| formula | system | method | remark | result |
|---|---|---|---|---|
| splitting of the Si–N linkage of Si(NHSiH3)2(OH)-NHSiH3 (a molecular model of silicon nitride) by a pair of HF molecules in aqueous media | associative route in 1 M pre-associated etchant with 3 extra explicit solvent waters, an alternative to the lowest-lying route located | ωB97M-V/SMD//B3LYP-D4 | this method missed its lab check; the vibrations don't confirm a saddle; ωB97M-V's Si-N barriers are far below those from measured etch rates | largest free energy barrier at 25 °C measured from the reactants or any preceding minimum 45.0 kJ mol⁻¹ |
| GeH2(SiH3)-SiH3 + 2 HF reaction (aqueous, Ge-Si cleavage, SiGe cluster model) | 3 extra explicit H2O, [preassociated etchant] = 1 M, direct route, no adduct | ωB97M-V/SMD//B3LYP-D4 | this method missed its lab check; ωB97M-V's barriers for Ge and SiGe are far above those from measured etch rates | largest free energy barrier at 25 °C measured from the reactants or any preceding minimum 178.8 kJ mol⁻¹; per-bond log10 TST rate (rate in s⁻¹) for 1 M preassociated etchant at T = 25 °C -18.5 |
| acidic Ga–P hydrolysis (cluster: Ga(OH)2(H2O)-PH2, model for: GaP, etchant: aq. H3O⁺) | extra explicit H2O: 4, etchant: 1 mol/L, reaction type: hydrolysis | ωB97M-V/C-PCM//B3LYP-D4 | this method missed its lab check; the metal has fewer neighbors than in many solids, so may react far more easily than its film; the metal may hold too few waters; ωB97M-V's barriers on metals are below measured ones | largest free energy barrier at 25 °C measured from the reactants or any preceding minimum 67.7 kJ mol⁻¹; log₁₀(k_TST/s⁻¹) per bond (25 °C, [etchant] = 1 M) 0.9 |
| Si-N bond breaking by aqueous NH4⁺/HF2⁻ etchant in the Si nitride model cluster Si(NH2)2(OH)-NHSiH3 | 3 additional explicit water molecules, 1 M preassociated etchant, associative pathway | LC-ωPBE-D3(BJ)/SMD//B3LYP-D4 | this method missed its lab check; probably overstates the barrier, as another protonated group would leave first; ωB97M-V's Si-N barriers are far below those from measured etch rates | largest free energy barrier at 25 °C measured from the reactants or any preceding minimum 43.9 kJ mol⁻¹; per-bond log10 TST rate (rate in s⁻¹) for 1 M preassociated etchant at T = 25 °C 5.1 |
| the aqueous cleavage of the Si-Si bond of SiH2-SiH2 in the ring SiH2(SiH2)5 (a cluster model of amorphous silicon) by water | 3 further explicit waters, in pure water, an alternative to the lowest path found, direct path with no adduct | ωB97M-V/SMD//B3LYP-D4 | this method missed its lab check; rough, as a constrained structure stands in for a saddle | largest free energy barrier at 25 °C measured from the reactants or any preceding minimum 130.7 kJ mol⁻¹ |
| Ge wet-etch step modeled by Ge-Ge cleavage of the GeH(OH)2-GeH3 cluster with HF in water | associative pathway, 3 additional explicit waters, etchant concentration 1 mol/L | PBE0-D3(BJ)/SMD//B3LYP-D4 | this method missed its lab check; ωB97M-V's barriers for Ge and SiGe are far above those from measured etch rates | largest free energy barrier at 25 °C measured from the reactants or any preceding minimum 139.6 kJ mol⁻¹; log₁₀(k_TST/s⁻¹) per bond (25 °C, [etchant] = 1 M) -11.7 |
| aqueous cleavage of the Si-N bond of Si(OH)2-NH in the ring Si(OH)2NH(SiH2NH)3 (a cluster model of silicon nitride) by HF with H3O⁺ | 3 additional explicit water molecules, 1 M preassociated etchant, associative pathway | PBE0-D3(BJ)/SMD//B3LYP-D4 | this method missed its lab check; ωB97M-V's Si-N barriers are far below those from measured etch rates | largest free energy barrier at 25 °C measured from the reactants or any preceding minimum 27.3 kJ mol⁻¹; per-bond log10 TST rate (rate in s⁻¹) for 1 M preassociated etchant at T = 25 °C 8.0 |
| Ge–Si bond cleavage by aqueous HF2⁻ in Ge(OSiH3)3-SiH3 (a cluster model of SiGe beneath its native oxide) | associative pathway, 3 additional explicit waters, etchant concentration 1 mol/L | r2SCAN-D4/SMD//B3LYP-D4 | this method missed its lab check; B3LYP-D4 and ωB97M-V disagree, so the saddle may be misplaced; ωB97M-V's barriers for Ge and SiGe are far above those from measured etch rates | largest free energy barrier at 25 °C measured from the reactants or any preceding minimum 143.7 kJ mol⁻¹; log₁₀(k_TST/s⁻¹) per bond (25 °C, [etchant] = 1 M) -12.4 |
| aqueous cleavage of the Si-H bond of Si(SiH3)3-H (a cluster model of silicon) by two HF | 3 extra explicit H2O, [preassociated etchant] = 1 M, direct route, no adduct | r2SCAN-D4/SMD//B3LYP-D4 | this method missed its lab check | largest free energy barrier at 25 °C measured from the reactants or any preceding minimum 89.9 kJ mol⁻¹; per-bond log10 TST rate (rate in s⁻¹) for 1 M preassociated etchant at T = 25 °C -3.0 |
| wet chemical oxidation of the Si-Ge bond in SiGe (cluster model SiF3-GeH3) by aqueous H2O2 | reactants plus 3 explicit H2O, etchant conc. 1 M, multistep oxidative route | ωB97M-V/SMD//B3LYP-D4 | this method missed its lab check; ωB97M-V's barriers for Ge and SiGe are far above those from measured etch rates | largest free energy barrier at 25 °C measured from the reactants or any preceding minimum 62.1 kJ mol⁻¹; log₁₀(k_TST/s⁻¹) per bond (25 °C, [etchant] = 1 M) 1.9; dilute-limit log k at 25 °C (k = second-order Eyring rate constant per bond in M⁻¹ s⁻¹) 1.9 |
| NH3 attack on a GeH2(SiH3)-SiH3 cluster representing SiGe with Ge–Si bond rupture in aqueous medium | 3 additional explicit water molecules, 1 M etchant, direct pathway without adduct formation | ωB97M-V/C-PCM//B3LYP-D4 | this method missed its lab check; ωB97M-V's barriers for Ge and SiGe are far above those from measured etch rates | largest free energy barrier at 25 °C measured from the reactants or any preceding minimum 183.1 kJ mol⁻¹; log₁₀(k_TST/s⁻¹) per bond (25 °C, [etchant] = 1 M) -19.3 |
| the aqueous oxidation of the Ge-Ge bond of GeH2F-GeH3 (a cluster model of germanium) by H2O2 | 3 further explicit waters, etchant at 1 mol/L, an alternative to the lowest path found, one-step oxidation | ωB97M-V/SMD//B3LYP-D4 | this method missed its lab check; ωB97M-V's barriers for Ge and SiGe are far above those from measured etch rates | largest free energy barrier at 25 °C measured from the reactants or any preceding minimum 138.3 kJ mol⁻¹ |
| the aqueous cleavage of the Ge-H bond of GeF3-H by F⁻ | 3 further explicit waters, etchant at 1 mol/L, associative path | LC-ωPBE-D3(BJ)/SMD//B3LYP-D4 | this method missed its lab check; ωB97M-V's barriers for Ge and SiGe are far above those from measured etch rates | overall free-energy barrier ΔG‡ (25 °C, largest climb from the reactants or any earlier minimum, even an off-pathway one) 93.4 kJ mol⁻¹; log₁₀(k_TST/s⁻¹) per bond (25 °C, [etchant] = 1 M) -3.6 |
| hydrolytic Ge–Si cleavage facilitated by aqueous ethylenediamine in a Ge(SiH3)(OH)2-SiH3 cluster representing SiGe | associative pathway, 3 additional explicit waters, etchant concentration 1 mol/L | PBE0-D3(BJ)/SMD//B3LYP-D4 | this method missed its lab check; ωB97M-V's barriers for Ge and SiGe are far above those from measured etch rates | largest free energy barrier at 25 °C measured from the reactants or any preceding minimum 89.7 kJ mol⁻¹; log₁₀(k_TST/s⁻¹) per bond (25 °C, [etchant] = 1 M) -2.9 |
| aqueous cleavage of the Si-O bond of SiF2-O in the ring SiF2O(SiH2O)3 (a cluster model of SiO2) by HF | 1 M etchant, 3 more waters treated explicitly, associative channel, distinct from the lowest-lying path found | ωB97M-V/C-PCM//B3LYP-D4 | this method missed its lab check | largest free energy barrier at 25 °C measured from the reactants or any preceding minimum 49.2 kJ mol⁻¹ |
| Si-Si oxidation step for Si in HF/H2O2/H2O solution (cluster model: SiH2(SiH3)-SiH3) | one-step oxidation by 1 molar preassociated etchant with 3 added explicit waters | LC-ωPBE-D3(BJ)/SMD//B3LYP-D4 | this method missed its lab check | largest free energy barrier at 25 °C measured from the reactants or any preceding minimum 151.1 kJ mol⁻¹; per-bond log10 TST rate (rate in s⁻¹) for 1 M preassociated etchant at T = 25 °C -13.7 |